Task: estimate the r2SCAN+rVV10 with HSE06 band edges result for a film of orthorhombic CaZrO₃(001) on cubic BaSnO₃(110), fit 2.
Answer: band offset VBM(CaZrO₃) − VBM(BaSnO₃) 0.150 eV and band offset CBM(CaZrO₃) − CBM(BaSnO₃) 3.20 eV

Task: estimate the r2SCAN+rVV10 with HSE06 band edges result for I41/a ZrGeO4(001) on P-421m AgYTe2(100), fit 2.
Answer: band offset VBM(ZrGeO₄) − VBM(AgYTe₂) -2.97 eV and band offset CBM(ZrGeO₄) − CBM(AgYTe₂) 1.42 eV

Task: estimate the r2SCAN+rVV10 with HSE06 band edges result for a film of tetragonal GeO₂(110) on tetragonal AlInAs₂(100) [zincblende (110)].
Answer: band offset VBM(GeO₂) − VBM(AlInAs₂) -2.68 eV and band offset CBM(GeO₂) − CBM(AlInAs₂) -0.325 eV

Task: estimate the r2SCAN+rVV10 with HSE06 band edges result for a film of hexagonal SrCuAs(0001) on rhombohedral Sb₂TeSe₂(0001).
Answer: band offset VBM(SrCuAs) − VBM(Sb₂TeSe₂) 1.09 eV and band offset CBM(SrCuAs) − CBM(Sb₂TeSe₂) 1.11 eV

Task: estimate the r2SCAN+rVV10 with HSE06 band edges result for a film of tetragonal PbTiO₃(100) on tetragonal AlGaAs₂(001) [zincblende (100)].
Answer: band offset VBM(PbTiO₃) − VBM(AlGaAs₂) -1.60 eV and band offset CBM(PbTiO₃) − CBM(AlGaAs₂) -0.490 eV

Task: estimate the r2SCAN+rVV10 with HSE06 band edges result for a film of cubic CdSe(110) on cubic ZnS(110).
Answer: band offset VBM(CdSe) − VBM(ZnS) 0.556 eV and band offset CBM(CdSe) − CBM(ZnS) -1.46 eV

Q: What does r2SCAN+rVV10 with HSE06 band edges give for a film of orthorhombic BaZnOS(110) on TiO₂(110) [P4₂/mnm]?
A: The band offset VBM(BaZnOS) − VBM(TiO₂) is 1.00 eV and the band offset CBM(BaZnOS) − CBM(TiO₂) is 1.01 eV.

Task: estimate the r2SCAN+rVV10 with HSE06 band edges result for a film of trigonal SrSb₂O₆(101̄2) on cubic ZrO₂(110).
Answer: band offset VBM(SrSb₂O₆) − VBM(ZrO₂) -0.893 eV and band offset CBM(SrSb₂O₆) − CBM(ZrO₂) -1.03 eV

Q: What does r2SCAN+rVV10 with HSE06 band edges give for a film of hexagonal BeO(112̄0) on ε-GaSe(0001)?
A: The band offset VBM(BeO) − VBM(GaSe) is -3.06 eV and the band offset CBM(BeO) − CBM(GaSe) is 4.75 eV.

Q: What does r2SCAN+rVV10 with HSE06 band edges give for a film of scheelite-type ZrGeO₄(001) on orthorhombic BaCl₂(100)?
A: The band offset VBM(ZrGeO₄) − VBM(BaCl₂) is -0.580 eV and the band offset CBM(ZrGeO₄) − CBM(BaCl₂) is -1.01 eV.

Task: estimate the r2SCAN+rVV10 with HSE06 band edges result for a film of perovskite GdGaO₃(001) on cubic SrTiO₃(110) (remark: 4f levels left out).
Answer: band offset VBM(GdGaO₃) − VBM(SrTiO₃) -0.108 eV and band offset CBM(GdGaO₃) − CBM(SrTiO₃) 2.38 eV

Q: What does r2SCAN+rVV10 with HSE06 band edges give for a film of tetragonal AgInSe₂(101) on rhombohedral GeSb₂Te₄(0001)?
A: The band offset VBM(AgInSe₂) − VBM(GeSb₂Te₄) is -0.931 eV and the band offset CBM(AgInSe₂) − CBM(GeSb₂Te₄) is -0.276 eV.

Q: What does r2SCAN+rVV10 with HSE06 band edges give for Cmc21 Gd3GaO6(110) on Pna21 MgSiN2(010) (remark: 4f levels left out)?
A: The band offset VBM(Gd₃GaO₆) − VBM(MgSiN₂) is -0.774 eV and the band offset CBM(Gd₃GaO₆) − CBM(MgSiN₂) is -1.04 eV.

Task: estimate the r2SCAN+rVV10 with HSE06 band edges result for a film of tetragonal PrSF(001) on 4H-CdBr₂(0001) [4H polytype] (remark: 4f levels left out).
Answer: band offset VBM(PrSF) − VBM(CdBr₂) 1.13 eV and band offset CBM(PrSF) − CBM(CdBr₂) -0.683 eV

Task: estimate the r2SCAN+rVV10 with HSE06 band edges result for a film of rhombohedral RbLuS₂(0001) on cubic SrTiO₃(100).
Answer: band offset VBM(RbLuS₂) − VBM(SrTiO₃) 2.85 eV and band offset CBM(RbLuS₂) − CBM(SrTiO₃) 2.75 eV

Task: estimate the r2SCAN+rVV10 with HSE06 band edges result for R-3m CuCrO2(1-102) on C2/m Ga2O3(100).
Answer: band offset VBM(CuCrO₂) − VBM(Ga₂O₃) 2.20 eV and band offset CBM(CuCrO₂) − CBM(Ga₂O₃) 1.29 eV

Q: What does r2SCAN+rVV10 with HSE06 band edges give for a film of orthorhombic ZnGeN₂(010) on olivine-type Ca₂GeO₄(010)?
A: The band offset VBM(ZnGeN₂) − VBM(Ca₂GeO₄) is 1.34 eV and the band offset CBM(ZnGeN₂) − CBM(Ca₂GeO₄) is -0.849 eV.

Task: estimate the r2SCAN+rVV10 with HSE06 band edges result for a film of half-Heusler ZrCoBi(110) on tetragonal MgF₂(110).
Answer: band offset VBM(ZrCoBi) − VBM(MgF₂) 6.82 eV and band offset CBM(ZrCoBi) − CBM(MgF₂) -1.52 eV

Task: estimate the r2SCAN+rVV10 with HSE06 band edges result for I-42m Cu2ZnSiTe4(001) on F-43m InP(100).
Answer: band offset VBM(Cu₂ZnSiTe₄) − VBM(InP) -0.137 eV and band offset CBM(Cu₂ZnSiTe₄) − CBM(InP) -0.640 eV

Q: What does r2SCAN+rVV10 with HSE06 band edges give for a film of monoclinic Zn₂V₂O₇(021) on cubic CdSe(110)?
A: The band offset VBM(Zn₂V₂O₇) − VBM(CdSe) is -1.97 eV and the band offset CBM(Zn₂V₂O₇) − CBM(CdSe) is 0.0936 eV.

Q: What does r2SCAN+rVV10 with HSE06 band edges give for a film of cubic CdSe(100) on orthorhombic MoO₃(100)?
A: The band offset VBM(CdSe) − VBM(MoO₃) is 2.79 eV and the band offset CBM(CdSe) − CBM(MoO₃) is 0.981 eV.

Task: estimate the r2SCAN+rVV10 with HSE06 band edges result for a film of trigonal TiS₂(0001) on InSe(0001) [P6₃/mmc].
Answer: band offset VBM(TiS₂) − VBM(InSe) -0.311 eV and band offset CBM(TiS₂) − CBM(InSe) -0.818 eV

Task: estimate the r2SCAN+rVV10 with HSE06 band edges result for a film of cubic AlAs(110) on cubic MgSe(100), fit 2.
Answer: band offset VBM(AlAs) − VBM(MgSe) 0.994 eV and band offset CBM(AlAs) − CBM(MgSe) 0.437 eV

Task: estimate the r2SCAN+rVV10 with HSE06 band edges result for a film of hexagonal BaAgP(0001) on monoclinic MgGeO₃(110).
Answer: band offset VBM(BaAgP) − VBM(MgGeO₃) 4.59 eV and band offset CBM(BaAgP) − CBM(MgGeO₃) 0.738 eV